We ran r²SCAN+rVV10 on the reaction O-H* + ZnMe2 → O-ZnMe* + CH4 (first ligand exchange) on α-cristobalite SiO₂(101) at a hydroxyl coverage of 4.9 nm⁻² (one OH per silanol Si) (periodic cell with a 1.63 nm² cross section) (remark: this method missed its lab check on barriers) and found that its ΔE‡ relative to the adsorbed reactants is 0.57 eV, its saddle-point energy relative to the reactant asymptote is -0.01 eV, its reverse activation barrier E_a,r with respect to the adsorbed products is 1.51 eV and its overall barrier E_b (biggest climb from any state to a downstream state, up to and including desorption) is 0.57 eV.